Computed values

compound  symmetry  case  method  remark  result
TiC  Fm-3m  Ga_C, chemical potentials bounded by the elemental phases or spontaneous vacancy formation, competing compounds not considered  r2SCAN  not checked against measurements  Ga impurity formation energy in the Ti-rich limit, referenced to bulk Ga 3.07 eV; Ga impurity formation energy in the C-rich limit, referenced to bulk Ga 3.87 eV
added Ag atom in a-Zn2SiO4  -  q = +2, midgap Fermi level, mean over the most stable site in each supercell  DD-PBE0 on r2SCAN geometries  not checked against measurements; a learned potential made the glass  solution energy relative to an isolated Ag atom -0.69 eV